Computed values

| Compound | System | Method | Remark | NQCC C_Q for ¹⁷O [MHz] | ηQ |
|---|---|---|---|---|---|
| amorphous InGaZnO4 | O atom (bonded to 2 In, 1 Ga and 1 Zn; 3.29 Å from the defect) at an O vacancy holding two H (charge 0; as two H on metals; the missing O was bonded to 2 In, 1 Ga and 1 Zn; nearest metals Ga at 2.1 Å, In at 2.2 Å, Zn at 2.3 Å, In at 2.5 Å and Zn at 3.2 Å) | r2SCAN | such values missed their lab check; a learned potential made the glass | 4.04 | 0.64 |
| amorphous oxide with a metal composition of In:Ga:Zn = 1:1:4 | O atom (bonded to 4 Zn at 1.95 to 2.05 Å), defect-free, melt-quenched sample 3 | r2SCAN | such values missed their lab check; a learned potential made the glass | -2.00 | 0.74 |